Calculated properties

| compound | space group | case | functional | result | experimental value |
|---|---|---|---|---|---|
| antifluorite K2O | Fm-3m, cubic | - | Meep, on r2SCAN with the gap of HSE06 | ER of the wire-grid polarizer (WGP) at 193 nm 0.1 dB; WGP transmittance at 193 nm 96 % | - |
| Ti4Al2CO | P-3m1 | - | anisotropic Eliashberg theory in r2SCAN | anisotropic Migdal–Eliashberg critical temperature T_c (r²SCAN, SOC-corrected where applicable) 0.9 K | - |
| KSeH | R3m | - | HSE06+D3 | formation energy -0.8 eV atom⁻¹ | KSeH (R-3m): formation enthalpy = -35.9 kcal/mol (298 K) |
| Pd4Au3 | C2/m, monoclinic | - | r²SCAN | incompressibility 170 GPa | - |
| VMo2O6 | P4_2/mnm, tetragonal | gap: HSE06, wavelength: 193, period: 100, width: 30, height: 150 | Meep, on r2SCAN | ER of the wire-grid polarizer (WGP) at 193 nm 19.0 dB; WGP transmittance at 193 nm 31 % | - |
| MgSn2O3 | Cmcm | - | Boltzmann equation in r2SCAN+rVV10 | relative coherence contribution to the lattice thermal conductivity at 300 K (BTE, r2SCAN) 2.69 %; mean fractional phonon linewidth ⟨Γ/ω⟩ at T = 300 K from r²SCAN 2.4 % | - |
| alpha-Fe2O3 | R-3c, rhombohedral | - | r2SCAN+U, with HSE06's ε∞ | maximum zone-center phonon frequency with LO-TO splitting 683 cm^-1; static birefringence Δn(0) 0.588 | - |
| Li2GeTe3 | Cmc21 | - | r2SCAN+rVV10 | incompressibility 25 GPa | - |
| VNi2P3(110) slab | Pmc2_1, orthorhombic | treated as non-magnetic | r²SCAN | E_vac − E_F 5.3 eV | - |
| YB12 | Fm-3m, cubic | - | r²SCAN | formation energy -0.3 eV atom⁻¹ | - |
| WNi2 | Immm, orthorhombic | - | r²SCAN | ρ_calc 13.79 g/cc; formation energy with respect to competing phases 24 meV per atom; cohesive energy per atom 5.79 eV atom⁻¹; DOS at the Fermi level 0.58 per eV per atom | - |
| ZrTi2Ga4 | I4/mmm, tetragonal | - | linear response in r2SCAN | EPC constant λ (r2SCAN, SOC-corrected where applicable) 0.45 | - |
| wurtzite-derived Mg2SbN3 | Cmc2_1, orthorhombic | - | AMSET without the carriers' screening of phonons (r2SCAN's bands fitted to HSE06's, with spin-orbit coupling) | Fröhlich scattering fraction for holes in the impurity-free crystal at 600 K 76 %; p-type power factor anisotropy at 600 K (AMSET, best-axis peak over worst-axis value at the same doping) 4.2; doping-optimised p-type AMSET power factor along the most favourable axis at 600 K 7.5 μW/(cm K²); σ (p = 10¹⁹ cm⁻³, 600 K, AMSET) 8 S/cm; hole drift mobility μ computed using AMSET at a carrier density of 10¹⁹ cm⁻³ and 600 K 5 cm²/(V s) | - |
| ZnMnTi2O6 | R3, rhombohedral | - | r2SCAN+U with the gap of HSE06, with independent particles | k_film(248 nm) 0.39; refractive index n of the film at 248 nm 2.74 | - |
| Sr6CdZr(BO3)6 | R-3, rhombohedral | temperature: 300, mass of: Cd, mass: 24.0 | Boltzmann equation in r2SCAN, with Cd's mass set to 24 | κ_l,avg (300 K, BTE, r2SCAN, mass of one element modified) 1.43 W m-1 K-1; maximum directional κ_L at 300 K from the r2SCAN phonon Boltzmann transport equation with one element's mass modified 1.69 W m-1 K-1; κ_lat along the lowest-conductivity axis (T = 300 K, BTE, r²SCAN, mass of one atomic species changed) 1.30 W m-1 K-1; lattice thermal conductivity anisotropy κ_max/κ_min at 300 K with one element's mass changed (BTE, r2SCAN) 1.30; r2SCAN BTE isotope-pure κ_ph at T = 300 K, averaged over directions, with one element assigned a different mass 1.44 W m-1 K-1; average phonon linewidth-to-frequency ratio at 300 K from the r2SCAN Boltzmann transport equation with the mass of one element modified 3.85 % | - |
| CaCu5 | P6/mmm, hexagonal | - | r²SCAN | incompressibility 104 GPa | - |
| Cs2Ga6Ge3Te14 | P-3m1 | - | r2SCAN+rVV10 | magnetic moment 0.0 μB per atom | - |
| Cd2SeS | R3m, rhombohedral | - | HSE | calculated bandgap 1.6 eV | - |
| SrBiO3 | R3, rhombohedral | - | perturbation theory (r2SCAN) | ε_∞ (AMSET input) 4.6 | - |
| alpha-quartz-type BeF2(10-11) slab | - | - | r2SCAN+U | ionization potential 9.3 eV | - |
| YWB4 | Pbam, orthorhombic | - | r2SCAN with the gap of HSE06, with independent particles | k_film(365 nm) 2.54; refractive index n of the film at 365 nm 3.07 | - |
| TcCoGe4(101) slab | I4/mcm, tetragonal | treated as non-magnetic | r²SCAN | E_surf 0.9 J/m² | - |
| Tl3F5 | Pnma, orthorhombic | - | r2SCAN0 | static ε_r 19 | - |
| CdAl4Sb4S | R3m, rhombohedral | - | HSE | atomic volume 29 Å3/atom | - |